DFT results

Task: estimate the PBE0@PBE result for a thin (001)-oriented layer of aluminium nitride (~10 Å thick).
Answer: ionization potential 5.99 eV